At the PBEsol+D3(BJ) level, a sheet of ISbZn (Cmcm) (2L) (remark: doubtful: the result may have an error that comes from the set-up or the analysis) shows an electron affinity of 4.0 eV.
According to optPBE-vdW, a S atom occupying an O lattice site (3-fold site) in a sheet of MnMoO6Te (1 out of 24) (remark: not the ground state; doubtful) has an electron affinity of 5.0 eV.
At the r2SCAN+D3(BJ) level, the (010) surface plane of As3Ga2In3Sb2 (Imm2) (8.7 Å thin film) shows an electron affinity of 4.1 eV.
At the HSE06 level, the (100) surface plane of CdGeK2Se4 (I-4) (7.5 Å thin film) shows an electron affinity of 3.5 eV.
According to PBEsol, the (010) surface plane of beryllium zinc telluride BeZnTe2 (Cm) (4.1 Å thin film) has an electron affinity of 3.0 eV.
At the r2SCAN+D3(BJ) level, a sheet of S4Se2SnW2 (Cm) (1-layer) (remark: doubtful) shows an electron affinity of 5.1 eV.
According to LDA, a sheet of SSeSn has an electron affinity of 5.4 eV.
At the HSE06 level, the (100) surface of Ti2Te3 (C2/m) (12.0 Å film) (remark: doubtful) shows an electron affinity of 4.2 eV.
At the HSE06 level, the (100) surface plane of GeSc2Te4 (I-4m2) (8.7 Å thin film) shows an electron affinity of 3.9 eV.
According to LDA, the (100) surface plane of AlAsGaSb (Pmm2) (10.5 Å thin film) has an electron affinity of 4.5 eV.
According to r2SCAN, the (11-20) surface of Mg4ZnSe5 (R3m) (6.2 Å film) has an electron affinity of 3.1 eV.
According to PBEsol, the (100) surface plane of AgBHg2Se4 (I-4) (14.4 Å thin film) has an electron affinity of 5.2 eV.
At the HSEsol level, a sheet of TiSe2 (titanium diselenide) shows an electron affinity of 5.3 eV.
At the PBEsol+D3(BJ) level, the (10-10) surface plane of Br2ClCs3 (P-3m1) (13.0 Å thin film) shows an electron affinity of 1.1 eV.
At the rVV10 level, a sheet of As (P-3m1) (1 layer) shows an electron affinity of 3.9 eV.
According to HSE06, the (11-20) surface of In2Al2AsSb3 (P3m1) (6.6 Å film) has an electron affinity of 4.2 eV.
According to r2SCAN+D3(BJ), a sheet of hafnium tin selenide HfSn2Se6 (P-31m) (3L) has an electron affinity of 5.7 eV.
At the r2SCAN level, the (010) surface plane of ordered Mg0.75Zn0.25O (Cm) (6.6 Å thin film) shows an electron affinity of 2.6 eV.
At the r2SCAN level, the (11-20) surface plane of strontium bismuth iodide Sr2BiI (R-3m) (9.7 Å thin film) shows an electron affinity of 2.6 eV.
At the HSE06 level, the (110) surface plane of cesium potassium chromium bromide Cs2KCrBr6 (Fm-3m) (11.8 Å thin film) shows an electron affinity of 4.0 eV.
At the HSE06 level, a sheet of PtOF2 shows an electron affinity of 7.9 eV.
According to PBEsol, the (11-20) surface plane of palladium lead fluoride PdPbF6 (R-3m) (3.7 Å thin film) has an electron affinity of 6.5 eV.
At the rVV10 level, a sheet of GeO3Sn (P21/c) (1-layer) shows an electron affinity of 3.9 eV.
At the TASK level, the (010) surface plane of Al2O3 (alumina) (C2/c) (8.6 Å thin film) shows an electron affinity of 1.3 eV. Experimentally, Al2O3 (phase not stated) has an electron affinity of 1.92 eV.